HfTiSn in I4mm, tetragonal by r2SCAN → formation energy from the elements -0.3 eV atom⁻¹
Sr2Sn4Sb3As in Cm, monoclinic by vdW-DF3-opt1 (remark: doubtful: it includes the strain energy of another functional's geometry) → formation energy from the elements -0.5 eV atom⁻¹
Si3As4 in Fd-3m, cubic by HSE06 → formation energy from the elements 0.1 eV atom⁻¹
Nb3Rh in Pm-3n, cubic by PBEsol → formation energy from the elements -0.3 eV atom⁻¹
HgO (mercury(II) oxide) in R3m, rhombohedral by MACE-MPA-0 (machine-learned potential) (remark: doubtful: it relaxed to a cell whose proportions differ from the given one's by over 8%) → formation energy from the elements -0.3 eV atom⁻¹; vs experiment: HgO (yellow, orthorhombic, Pnma): formation enthalpy -90.83 kJ/mol (298 K)
MgS (magnesium sulphide) in P42/mnm, tetragonal by HSE06 → formation energy from the elements -1.6 eV atom⁻¹; vs experiment: MgS (Fm-3m): formation enthalpy -346 kJ/mol (298.15 K)
TiWV2Ge2 in P4mm, tetragonal by PBEsol → formation energy from the elements -0.4 eV atom⁻¹
Zr2Sn2PtS10 in P-3m1 by PET-OMat-S+D3(BJ) (machine-learned potential) → formation energy from the elements -1.0 eV atom⁻¹